Computed values

1. HgSSeZn (R3m), -1.5% biaxial strain in the (0001) plane, other dimensions held: r2SCAN average nearest-neighbor distance 2.446 Å, shortest bond length from Hg to its first coordination sphere 2.484 Å, longest Hg bond length in the first coordination shell 2.612 Å
2. Al2BNP2 (Cm), on the lattice of Ga2BNP2: r2SCAN average nearest-neighbor distance 1.861 Å, first-shell ⟨d⟩ at the Al site 1.969 Å